Calculated properties

ωB97M(2)//PBE0-D3(BJ) run on gas-phase reaction Y(OiPr)3 + NH3 → Y(NH2)(OiPr)2 + iPrOH (remark: not checked against measurements; the saddle lies below the separated products; the reactants first form a complex; the barrier from the reactants' complex may be much higher) finished: activation enthalpy at 298 K (one step, from separated reactants) = -28.5 kJ/mol
ωB97M(2)//PBE0-D3(BJ) run on gas-phase reaction MoCl → Mo + Cl finished: bond dissociation enthalpy at 298 K = 371.9 kJ/mol
ωB97X-D3(BJ) run on gaseous AsO2Br, name: bromodioxoarsenic finished: harmonic wavenumber (mode 1 of 6 in ascending order) = 196 cm-1, harmonic wavenumber (mode 2 of 6 in ascending order) = 234 cm-1, harmonic wavenumber (mode 3 of 6 in ascending order) = 275 cm-1, harmonic wavenumber (mode 4 of 6 in ascending order) = 362 cm-1, harmonic wavenumber (mode 5 of 6 in ascending order) = 997 cm-1, harmonic wavenumber (mode 6 of 6 in ascending order) = 1106 cm-1
ωB97X-D3(BJ) run on transition state for the gas-phase silylation reaction BCl3 + Si2H6 → BCl2SiH3 + SiH3Cl, S = 0 pathway finished: B-Cl distance (breaking bond) = 1.87 Å, B-Cl Mayer bond order (breaking bond) = 1.00, Si-Si distance (breaking bond) = 2.77 Å, Si-Si Mayer bond order (breaking bond) = 0.33, B-Si distance (forming bond) = 2.15 Å, B-Si Mayer bond order (forming bond) = 0.68
HSE06-D3(BJ)//r²SCAN+rVV10 run on Si0.5Ge0.5(100) surface with OH on the Si atom and H on the Ge atom of every dimer, on alternating sides of the dimer row, etch step (*Ge)(*GeH)(*Si)Si(OH) + HBr(g) → (*Ge)(*GeH)SiBr(OH) + *SiH (HBr breaking the Si-Si back bond), scission of the 2.36 Å bond at the Si center initially coordinated by one O (1.66 Å), one Si (2.36 Å) and two Ge (2.40, 2.47 Å), 1.22 nm² cell (remark: not checked against measurements; one random arrangement of the alloy; other bonds change too) finished: reaction energy (from the separated reactants to the product) = -0.63 eV
r²SCAN+rVV10 run on bare Pt(111) surface, reaction MoOF4 → MoF4* + O*, in-plane cell area 1.07 nm² (remark: this method missed its lab check on barriers; its electronic state is in doubt) finished: activation barrier (from the adsorbed state) = 1.13 eV, transition-state energy (relative to the separated reactants) = 0.47 eV
DFT-PBEsol run on In4 Pb1 Sr3 (space group Cmcm, No. 63), relaxed using the r2SCAN functional, a the shortest axis and c the longest finished: mean Fermi velocity = 4.78 ×10⁵ m/s
optB88-vdW//rev-vdW-DF2 run on SiH3SiH2 adsorbed on Si-precovered Rh(111) with 9.9 Si atoms per nm², slab cell with a surface area of 1.01 nm² (remark: the same calculation in rev-vdW-DF2 missed its lab check on clean surfaces) finished: formation energy (against SiH4(g) and H2(g)) = -0.89 eV
CCSD(T)//ωB97X-D3(BJ) run on SiI + H⁺ + 2e⁻ channel in the electron ionization of gas-phase SiHI (remark: not checked against measurements) finished: thermochemical threshold energy at 0 K = 16.64 eV
r²SCAN-D4//ωB97X-D3(BJ) run on the gas-phase dissociation PCl2Br → PClBr + Cl (remark: not checked against measurements) finished: bond dissociation energy at 0 K = 3.20 eV
scalar-relativistic MP2 run on an isolated pair of neutral Ar and Nb atoms, lowest electronic state found, head-on collision, by centre-of-mass energy (remark: not checked against measurements) finished: distance of closest approach (at 1 eV) = 2.166 Å, distance of closest approach (at 3 eV) = 1.941 Å, distance of closest approach (at 10 eV) = 1.657 Å, distance of closest approach (at 30 eV) = 1.368 Å, distance of closest approach (at 100 eV) = 1.060 Å, distance of closest approach (at 300 eV) = 0.808 Å
rev-vdW-DF2 run on reaction ZrCl3* → ZrCl2* + Cl* on Si-terminated ZrSi2(021) (axes c < a < b) (remark: this method missed its lab check) finished: activation barrier from the adsorbed reactant = 0.90 eV
transition-state theory on rev-vdW-DF2//r²SCAN+rVV10 run on amorphous HfO2 with 6.7 OH/nm², reaction C3H9OSi* + H2O → C3H10OSi + OH* at a full inhibitor layer of chlorotrimethylsilane (bound by SiMe3Cl + H* → SiC3H9* + HCl; 2.5 per nm²), in-plane cell area 1.19 nm², pressure of the gas 10 Pa (remark: r2SCAN+rVV10 missed its lab check on layers' densities and losses; one patch of a glass that a learned potential made) finished: log10 of the net rate per site in s⁻¹, ignoring competing reactions (150 °C) = -0.9, log10 of the net rate per site in s⁻¹, ignoring competing reactions (250 °C) = -0.7, log10 of the net rate per site in s⁻¹, ignoring competing reactions (350 °C) = -0.5, log10 of the net rate per site in s⁻¹, ignoring competing reactions (450 °C) = -0.4
optB88-vdW//rev-vdW-DF2 run on Rh(CH2CHCH2)(CO)2* on Al/Rh-terminated RhAl(110) (remark: the same calculation in rev-vdW-DF2 missed its lab check) finished: adsorption energy (negative if bound) = -2.89 eV, formation energy (against Rh(s), CH4(g), H2O(g) and H2(g)) = 4.55 eV
r²SCAN-D4//ωB97X-D3(BJ) run on the gas-phase dissociation GeFBr3 → GeBr3 + F (remark: not checked against measurements) finished: bond dissociation energy at 0 K = 4.84 eV
r²SCAN on HSE06 geometries run on quartz-type germanium oxide, V_O-V_O, charge -1, spin 1/2, about C2 symmetry, nucleus: O with 2 Ge at 1.72 to 1.81 Å, 4.15 Å from the atom with the most spin, mean of 2 alike (remark: in a test radical the isotropic part was over 25% off the all-electron value) finished: isotropic ¹⁷O hyperfine coupling a = -39.0 MHz, axial ¹⁷O hyperfine coupling b (A∥ = a + 2b) = -8.49 MHz
HSE06 on r²SCAN geometries run on amorphous In-Ga-Zn oxide (In:Ga:Zn = 1:1:2), O atom (bonded to 2 Ga and 1 Zn; 2.97 Å from the defect) at an O vacancy holding one H (charge +1; as H on metal; the missing O was bonded to 1 In, 1 Ga and 1 Zn; nearest metals Ga at 1.6 Å, In at 2.1 Å, Zn at 2.4 Å, Zn at 3.2 Å and Zn at 3.3 Å) (remark: such values missed their lab check; a learned potential made the glass) finished: quadrupole coupling C_Q of ¹⁷O = 4.38 MHz
r²SCAN+rVV10 run on densified amorphous SiO2, one H2 molecule, at one cell's lowest site, centred 2.99 Å from the nearest atom of the undisturbed glass, closest contact H to O 2.69 Å, at rest (remark: the glass is a bond-switching model) finished: harmonic wavenumber of the guest with the glass held still (highest mode) = 4350 cm-1, harmonic wavenumber of the guest with the glass held still (2nd highest mode) = 280 cm-1, harmonic wavenumber of the guest with the glass held still (3rd highest mode) = 250 cm-1, harmonic wavenumber of the guest with the glass held still (4th highest mode) = 140 cm-1, harmonic wavenumber of the guest with the glass held still (5th highest mode) = 120 cm-1
DFT (r2SCAN) run on heterophase boundary joining fcc Rh(111) to B20-structured CoSi(001), stack order bottom → top, 15:5 coincidence-lattice match, strained by at most 1.6%, twist angle 3° between consecutive crystals' close-packed rows (remark: an idealized interface) finished: net Bader charge per area of the lower Rh = -3.4 e/nm², net Bader charge per area of the upper CoSi = 3.4 e/nm²
DFT-PBEsol run on Ta at the coincidence interface of Ru(0001) with Ta-terminated WC-type TaN(0001), one solute atom per 1.01 nm², matched at 16:13 surface cells, rotated by 13.9°, TaN strained by 2.2% and 2.2% (remark: the same calculation in r2SCAN missed its lab check; an idealized interface, with no sites tried inside the TaN; the conductor would break within itself first) finished: Rice-Wang change in the work of separation per solute atom (negative if embrittling) (solute on the TaN fracture surface) = 2.29 eV
r²SCAN+rVV10 on rescaled rev-vdW-DF2 geometries run on one I atom replacing one Si atom 4.1 Å under the Si-terminated (10-12) face of NbSi2 (remark: the same calculation in rev-vdW-DF2 missed its lab check on pure metals) finished: substitution energy (I taken from gaseous HI minus ½ H2, Si returned to solid Si) = 3.28 eV
DFT (r2SCAN) run on 3C-SiC (space group F-43m), N on C's site, charge +1 finished: displacement of N from the lattice site = 0.00 Å
RPBE on r²SCAN geometries run on molybdenum (space group Im-3m, No. 229), vacancy-assisted Nb migration, substitutional on the Mo site, paired with V_Mo (remark: the same calculation in r2SCAN missed its lab check on differences between solutes) finished: activation energy of diffusion with equilibrium vacancies = 4.01 eV, activation energy of diffusion at a fixed vacancy concentration = 1.22 eV
PBE0-D3(BJ)//ωB97X-D3(BJ) run on dissociative (e,2e) ionization of gas-phase Ru(CO)(N2) to N2⁺ and neutral Ru(CO) (remark: not checked against measurements) finished: thermochemical threshold energy at 0 K = 16.69 eV